Formula, Symmetry, Method, ΔE_f [eV atom⁻¹], measured
Ti10GeBi6, P-31m, DFT-r2SCAN, -0.3, -
Sr2YNi2AlO7, Ima2, r2SCAN+U, -2.7, -
NaHg2, P6/mmm, DFT-r2SCAN, -0.3, "formation enthalpy -18.2 kcal/mol, or -0.263 eV/atom (298 K)"
TiRuIrAl, F-43m, DFT-r2SCAN, -1.1, -
YBr4, C2/m, r2SCAN+rVV10, -1.7, -
KGeClF2, P21/m, DFT-r2SCAN, -2.2, -
Zn9GaAl2, P4/mmm, DFT-r2SCAN, 0.0, -
HfAgZn2, Cmcm, DFT-r2SCAN, -0.1, -
ScCoIrIn, F-43m, DFT-r2SCAN, -0.5, -
VWCr, I4mm, DFT-r2SCAN, 0.0, -
WNiRh2, I4/mmm, DFT-r2SCAN, -0.2, -
C4H8N2O2, Pbca, r2SCAN+rVV10, -0.4, -
Pu, P63/mmc, DFT-r2SCAN, 0.0, -
CsRb2K(TeO3)2, P321, DFT-r2SCAN, -1.6, -
Mn2RuPt9, P4/mmm, DFT-r2SCAN, -0.3, -
VPd4Zn, P4/mmm, DFT-r2SCAN, -0.4, -
Zr3Pt4Si4, Immm, DFT-r2SCAN, -1.1, -
BaAuSn2, C2/c, DFT-r2SCAN, -0.6, -
Mn5Ir, C2/m, DFT-r2SCAN, -0.2, -
La8CoCu2, C2/m, DFT-r2SCAN, 0.0, -
MnCrTiO6, P42nm, r2SCAN+U, -2.4, -
Ti2CTe, R3m, DFT-r2SCAN, -0.8, -
Nb4ZnC2, Cmcm, DFT-r2SCAN, -0.5, -
NaAcS2, I41/amd, r2SCAN+rVV10, -2.1, -
Ag6CuSe4, I-42m, DFT-r2SCAN, -0.1, -
KBa2AcO4, P2/m, DFT-r2SCAN, -2.7, -
La4Au, I4/mmm, DFT-r2SCAN, -0.4, -
Hf2Pd2AlSb, I-42d, DFT-r2SCAN, -0.8, -
Ba2V2Te2O11, P21/m, DFT-r2SCAN, -2.3, -
YPd5In2, I4/mmm, DFT-r2SCAN, -0.7, -
CaGe2S4, Pnma, DFT-r2SCAN, -0.9, -
MoIr7, Fm-3m, DFT-r2SCAN, -0.1, -